DFT results

Co4 Mn1 Ti3 (Im-3m) was studied in PET-OMat-S (machine-learned potential), where its longitudinal wave speed cL in a polycrystal equals 5.973 km s⁻¹, its polycrystalline transverse sound velocity equals 3.260 km s⁻¹ and its Debye temperature derived from elastic moduli equals 461.6 K.

Within DFT-PBEsol, ordered Ga₀.₅Al₀.₅P₀.₅Sb₀.₅ (P222₁) is found to have a longitudinal wave speed cL in a polycrystal of 5.204 km s⁻¹, a polycrystalline transverse sound velocity of 2.951 km s⁻¹ and a Debye temperature derived from elastic moduli of 337.2 K.

Mg5ZnSSe2Te3 (Pm) was studied in DFT-PBEsol, where its longitudinal wave speed cL in a polycrystal equals 4.078 km s⁻¹, its polycrystalline transverse sound velocity equals 1.962 km s⁻¹ and its Debye temperature derived from elastic moduli equals 216.4 K.

Within PET-MAD-S 1.6+D3(BJ) (machine-learned potential), Li1 Pb1 Ru1 Ta1 (F-43m) is found to have a longitudinal wave speed cL in a polycrystal of 4.483 km s⁻¹, a polycrystalline transverse sound velocity of 2.080 km s⁻¹ and a Debye temperature derived from elastic moduli of 277.6 K.

Mo2 N3 V1 (Amm2) was studied in DFT-PBEsol, where its longitudinal wave speed cL in a polycrystal equals 8.919 km s⁻¹, its polycrystalline transverse sound velocity equals 5.148 km s⁻¹ and its Debye temperature derived from elastic moduli equals 806.2 K.

Al1 Mo1 Ni1 Ti1 (F-43m) was studied in PET-OMat-S (machine-learned potential), where its longitudinal wave speed cL in a polycrystal equals 5.771 km s⁻¹, its polycrystalline transverse sound velocity equals 2.766 km s⁻¹ and its Debye temperature derived from elastic moduli equals 382.3 K.

ordered Ag₂Si₀.₅Ge₀.₅S₃ (Cm) was studied in DFT-PBEsol (remark: doubtful: it relaxed to a cell whose proportions differ from the given one's by over 8%), where its longitudinal wave speed cL in a polycrystal equals 4.201 km s⁻¹, its polycrystalline transverse sound velocity equals 1.798 km s⁻¹ and its Debye temperature derived from elastic moduli equals 219.1 K.

ordered VMo₀.₇₅W₀.₂₅ (Fmmm) was studied in DFT-PBEsol, where its longitudinal wave speed cL in a polycrystal equals 6.011 km s⁻¹, its polycrystalline transverse sound velocity equals 2.922 km s⁻¹ and its Debye temperature derived from elastic moduli equals 404.0 K.

Within DFT (LDA), MgYInSiO6 (R3) is found to have a longitudinal wave speed cL in a polycrystal of 7.255 km s⁻¹, a polycrystalline transverse sound velocity of 4.071 km s⁻¹ and a Debye temperature derived from elastic moduli of 627.9 K.

Within PET-OMAD-S (machine-learned potential), Al1 Ru1 Sc2 (Fm-3m) is found to have a longitudinal wave speed cL in a polycrystal of 5.593 km s⁻¹, a polycrystalline transverse sound velocity of 2.710 km s⁻¹ and a Debye temperature derived from elastic moduli of 351.2 K.

Fe1 Mn2 Zn1 (P4/mmm) was studied in DFT-PBEsol, where its longitudinal wave speed cL in a polycrystal equals 5.878 km s⁻¹, its polycrystalline transverse sound velocity equals 2.995 km s⁻¹ and its Debye temperature derived from elastic moduli equals 441.6 K.

Mn2FeAl (P4/mmm) was studied in DFT-r2SCAN (remark: doubtful: it relaxed to a cell whose proportions differ from the given one's by over 8%), where its longitudinal wave speed cL in a polycrystal equals 6.189 km s⁻¹, its polycrystalline transverse sound velocity equals 3.511 km s⁻¹ and its Debye temperature derived from elastic moduli equals 489.3 K.

Ni2 Rh1 Sc1 (P4/mmm) was studied in DFT-PBEsol, where its longitudinal wave speed cL in a polycrystal equals 5.812 km s⁻¹, its polycrystalline transverse sound velocity equals 3.077 km s⁻¹ and its Debye temperature derived from elastic moduli equals 435.2 K.

Cd2 In1 Li1 Se2 Te2 (Fmm2) was studied in N12, where its longitudinal wave speed cL in a polycrystal equals 3.201 km s⁻¹, its polycrystalline transverse sound velocity equals 1.654 km s⁻¹ and its Debye temperature derived from elastic moduli equals 176.8 K.

Sc2TiCu3 (Cmmm) was studied in DFT-PBEsol, where its longitudinal wave speed cL in a polycrystal equals 5.140 km s⁻¹, its polycrystalline transverse sound velocity equals 2.379 km s⁻¹ and its Debye temperature derived from elastic moduli equals 318.8 K.

Ba1 Mg1 O2 (Pnma) was studied in DFT-PBEsol, where its longitudinal wave speed cL in a polycrystal equals 5.385 km s⁻¹, its polycrystalline transverse sound velocity equals 2.847 km s⁻¹ and its Debye temperature derived from elastic moduli equals 380.5 K.

Within DFT-PBEsol, ordered Ni₂Ga₂Si₀.₅Ge₀.₅ (C2/m) is found to have a longitudinal wave speed cL in a polycrystal of 5.553 km s⁻¹, a polycrystalline transverse sound velocity of 3.040 km s⁻¹ and a Debye temperature derived from elastic moduli of 426.1 K.

Within MACE-MPA-0 (machine-learned potential), TiNbVW (F-43m) is found to have a longitudinal wave speed cL in a polycrystal of 4.702 km s⁻¹, a polycrystalline transverse sound velocity of 1.753 km s⁻¹ and a Debye temperature derived from elastic moduli of 235.1 K.

antiperovskite Ti₃InN was studied in DFT-PBEsol, where its longitudinal wave speed cL in a polycrystal equals 5.782 km s⁻¹, its polycrystalline transverse sound velocity equals 2.288 km s⁻¹ and its Debye temperature derived from elastic moduli equals 318.1 K.

Within SevenNet-l3i5 (machine-learned potential), Pt1 Ru4 Ti1 (F-43m) is found to have a longitudinal wave speed cL in a polycrystal of 5.088 km s⁻¹, a polycrystalline transverse sound velocity of 1.704 km s⁻¹ and a Debye temperature derived from elastic moduli of 232.4 K.

Within PET-OMAD-S (machine-learned potential), Al2 Co1 Rh1 (Fm-3m) is found to have a longitudinal wave speed cL in a polycrystal of 6.551 km s⁻¹, a polycrystalline transverse sound velocity of 3.617 km s⁻¹ and a Debye temperature derived from elastic moduli of 520.7 K.

Within DFT-PBEsol, Ge3 Hf1 Pt2 (Pm) is found to have a longitudinal wave speed cL in a polycrystal of 3.264 km s⁻¹, a polycrystalline transverse sound velocity of 1.065 km s⁻¹ and a Debye temperature derived from elastic moduli of 135.6 K.

Within DFT-PBEsol, ordered Ga₀.₄Al₀.₆Sb₀.₆As₀.₄ (Imm2) is found to have a longitudinal wave speed cL in a polycrystal of 4.734 km s⁻¹, a polycrystalline transverse sound velocity of 2.691 km s⁻¹ and a Debye temperature derived from elastic moduli of 299.6 K.

Within MACE-MPA-0 (machine-learned potential), ordered Hf₀.₅Zr₀.₅Cu₂ (F-43m) is found to have a longitudinal wave speed cL in a polycrystal of 4.136 km s⁻¹, a polycrystalline transverse sound velocity of 1.880 km s⁻¹ and a Debye temperature derived from elastic moduli of 255.5 K.

Ag1 Au1 Mg1 Zr1 (F-43m) was studied in SevenNet-0 (machine-learned potential), where its longitudinal wave speed cL in a polycrystal equals 3.779 km s⁻¹, its polycrystalline transverse sound velocity equals 1.448 km s⁻¹ and its Debye temperature derived from elastic moduli equals 182.8 K.

KRbCrH5 (Pmmm) was studied in DFT-PBEsol (remark: not the ground state), where its longitudinal wave speed cL in a polycrystal equals 4.231 km s⁻¹, its polycrystalline transverse sound velocity equals 2.535 km s⁻¹ and its Debye temperature derived from elastic moduli equals 328.0 K.

Within PET-OMAD-S (machine-learned potential), Al1 Au1 Zr1 (F-43m) is found to have a longitudinal wave speed cL in a polycrystal of 4.938 km s⁻¹, a polycrystalline transverse sound velocity of 2.615 km s⁻¹ and a Debye temperature derived from elastic moduli of 318.6 K.

ordered Ba₁.₅Sr₀.₅CuO₂Se (I4mm) was studied in DFT-PBEsol, where its longitudinal wave speed cL in a polycrystal equals 4.363 km s⁻¹, its polycrystalline transverse sound velocity equals 2.453 km s⁻¹ and its Debye temperature derived from elastic moduli equals 304.7 K.

Within DFT-PBEsol, Y6C3Se2S (C2/m) is found to have a longitudinal wave speed cL in a polycrystal of 6.116 km s⁻¹, a polycrystalline transverse sound velocity of 3.681 km s⁻¹ and a Debye temperature derived from elastic moduli of 453.2 K.

Within DFT-PBEsol, O4 Pt1 Sn1 (Fdd2) is found to have a longitudinal wave speed cL in a polycrystal of 4.575 km s⁻¹, a polycrystalline transverse sound velocity of 2.879 km s⁻¹ and a Debye temperature derived from elastic moduli of 418.2 K.

Within DFT-HSE06, ordered Mo₀.₅W₀.₅TiSiGe₃ (C2) is found to have a longitudinal wave speed cL in a polycrystal of 6.158 km s⁻¹, a polycrystalline transverse sound velocity of 3.700 km s⁻¹ and a Debye temperature derived from elastic moduli of 494.9 K.

Mn1 Rh1 Sn1 Ti1 (F-43m) was studied in MACE-MPA-0 (machine-learned potential), where its longitudinal wave speed cL in a polycrystal equals 4.800 km s⁻¹, its polycrystalline transverse sound velocity equals 2.409 km s⁻¹ and its Debye temperature derived from elastic moduli equals 322.9 K.